Computed values

* fluorinated (110) surface of rutile SnO2 bearing 9.3 F atoms per nm², reaction Sn(OiPr)3* + F* → Sn vacancy + SnF(OiPr)3(g) at a top Sn atom (originally bonded to 5 O and 1 F), 1.29 nm² supercell: r2SCAN+rVV10 (remark: not checked against measurements; a state may be metastable; sensitive to the slab's thickness) desorption energy of the etch product 3.62 eV
* 4H-SiC, silicon on the carbon site adjacent to substitutional vanadium on the silicon site, 4H polytype, charge -1, spin 1, on the quasi-cubic site of C and the quasi-cubic site of Si, about C3v symmetry, nucleus: Si with 4 C at 1.84 to 1.89 Å, 3.18 Å from the atom with the most spin, mean of 6 alike: HSE (remark: the isotropic part lacks core polarization) isotropic ²⁹Si hyperfine coupling a -7.27 MHz, axial ²⁹Si hyperfine coupling b (A∥ = a + 2b) -0.63 MHz
* wurtzite AlN (P63mc), Ca_Al-V_N pair, net charge +2 e: r²SCAN (remark: such values missed their lab check) initial-state N 1s binding-energy shift from the perfect crystal (one atom 5.0 Å from the defect's centre) 1.74 eV
* diamond-cubic Ge (Fd-3m), Sb on Ge's site next to a vacancy of Ge, in its lowest form at each charge: DD-r2SCAN (remark: the spin is unsure) transition level above valence band (0/-1) 0.14 eV, pressure coefficient of the transition level's height above the valence band (0/-1) 0 meV/GPa, pressure coefficient of the transition level's depth below the conduction band (0/-1) 48 meV/GPa
* monoclinic HfO2, Si_Hf-W_Hf pair, net charge +2 e: r²SCAN (remark: such values missed their lab check) initial-state O 1s binding-energy shift from the perfect crystal (one atom 2.8 Å from the defect's centre) 0.66 eV, initial-state O 1s binding-energy shift from the perfect crystal (one atom 3.1 Å from the defect's centre) 1.09 eV, initial-state O 1s binding-energy shift from the perfect crystal (one atom 3.3 Å from the defect's centre) -0.17 eV, initial-state O 1s binding-energy shift from the perfect crystal (one atom 3.5 Å from the defect's centre) 0.90 eV, initial-state O 1s binding-energy shift from the perfect crystal (one atom 3.6 Å from the defect's centre) 0.51 eV, initial-state O 1s binding-energy shift from the perfect crystal (one atom 3.7 Å from the defect's centre) 1.23 eV
* amorphous oxide with a metal composition of In:Ga:Zn = 2:3:1, 17 O atoms (those within 4 Å of the defect) at an O vacancy holding one H (charge -1; as H on metal; the missing O was bonded to 2 In and 2 Ga; nearest metals In at 1.6 Å, In at 2.1 Å, Ga at 2.2 Å, Ga at 2.3 Å and Zn at 3.4 Å): r²SCAN (remark: not checked against measurements; a learned potential made the glass; metals trap two of the electrons, and in HSE06 such forms are almost never as stable as charge +1; without the cell's charged background, about 0.2 eV higher per unit of positive charge) mean initial-state O 1s binding-energy shift (relative to the same atoms without the defect) -0.06 eV
* Nb2N (P-31m), Ga_N, most favorable crystallographically distinct site: PBEsol on r2SCAN geometries (remark: not checked against measurements) solution energy (against bulk Ga and N2) 6.18 eV
* amorphous Ga-Zn oxide (Ga:Zn = 1:1), Ga atom (bonded to 4 O; 3.39 Å from the defect) at an O vacancy (charge 0; the missing O was bonded to 2 Ga and 1 Zn; nearest metals Zn at 1.4 Å, Ga at 1.7 Å, Ga at 3.0 Å, Ga at 3.1 Å and Ga at 3.4 Å): r²SCAN (remark: such values missed their lab check; a learned potential made the glass; the sign means little, as η is near 1) quadrupole coupling C_Q of ⁷¹Ga -18.4 MHz, field-gradient asymmetry η 1
* hydroxylated α-cristobalite SiO2(101) (single silanols, 4.9 OH/nm²), band of the torsion of SH bonded to Mo (mixed with the Mo-S stretch of SH bonded to Mo; one mode per cell) at the reacting site after the step O-MoOCl3* + H2S → O-MoOCl2(SH)* + HCl (earlier: MoOCl4 binds at O-H and loses Cl as HCl), 1.6 nm² surface cell: r2SCAN+rVV10 (remark: such values missed their lab check in r2SCAN+rVV10; the product may have lower forms; less sure, as it couples to atoms that were held) harmonic wavenumber 416 cm-1
* H-terminated Si(100)-(2×1) (initially one H per dimer atom) with 1.7 H atoms per nm² replaced by I, recoil ejection of I from the surface, momentum imparted along the outward normal to the topmost atom, I, held to the surface by 1 I-Si bond, 1.18 nm² surface cell at 0 K: PBEsol on r2SCAN geometries (remark: the same calculation in r2SCAN missed its lab check on differences between elements' cohesive energies) frozen-atom removal energy (to take neutral I far away with every atom frozen) 3.30 eV
* clean InAs(110), band of the In-Cl stretch of Cl bonded to In (one mode per cell) at the reacting site after the step HfCl4 → HfCl3* + Cl*, 1.6 nm² surface cell: GGA-PBEsol (remark: not checked against measurements; the product may have lower forms) infrared intensity (per cell, field normal to the surface) 5.5 km/mol
* TiTaN2 (I41/amd), V_Ta–H complex, H-N coordination number 1, one Ti leaves its site to form the antisite Ti_Ta: RPBE on rescaled r2SCAN geometries (remark: not checked against measurements; the real crystal is probably full of vacancies, unlike this ideal one; the lone vacancy reconstructs, with one Ti atom moved from its own site to a site of Ta) binding energy of interstitial H to the vacancy (positive if they attract, without zero-point energy) 1.30 eV, binding energy of interstitial H to the vacancy (positive if they attract, with zero-point energy from r2SCAN) 1.28 eV
* hafnon (HfSiO4), B_Si-Si_Hf pair, charge 0, spin 1/2, about C1 symmetry, nucleus: Si with 4 O at 1.57 to 1.67 Å, 3.25 Å from the atom with the most spin: HSE (remark: a lower, rearranged state exists; the isotropic part lacks core polarization) isotropic ²⁹Si hyperfine coupling a 1.69 MHz, axial ²⁹Si hyperfine coupling b (A∥ = a + 2b) -0.42 MHz
* a CuInP2S6-type monolayer of CuYP2S6, uniform polarization reversal at fixed lattice: GGA-PBEsol (remark: not checked against measurements) switching barrier 107.92 meV per 10-atom cell
* ZrSiO4 (I41/amd), F on O's site, charge 0, spin 1/2, about Cs symmetry, nucleus: Zr with 7 O at 2.06 to 2.28 Å and 1 F at 2.28 Å, 3.91 Å from the atom with the most spin: PBEsol on HSE06 geometries (remark: this charge is never the stable one) net spin on the atom (in its Voronoi cell) 0.045 electrons
* individual Hf atom on a free-standing 1H-MoSe2 membrane with a hole of one Mo atom and the six Se atoms bonded to it: RPBE on r2SCAN+rVV10 geometries (remark: the same calculation in r2SCAN+rVV10 missed its lab check; the empty opening is metastable) binding energy (at its deepest site, against the free atom, positive if bound) 8.57 eV, energy relative to the free atom (at the transition state for passing through) -8.13 eV, energy relative to an adatom on the pristine sheet (at its deepest site) -7.10 eV, energy relative to an adatom on the pristine sheet (at the transition state for passing through) -6.66 eV